MgHfZnGa in Pmmm by WC => density of states within about 0.2 eV of the Fermi level 0.341 states/eV per atom, mean Fermi velocity 6.210 10⁵ m/s
PbTe2 in Pa-3 by optB88-vdW (remark: doubtful: the gap is so narrow that the bands may be crossed or inverted) => calculated smallest direct gap 0.433 eV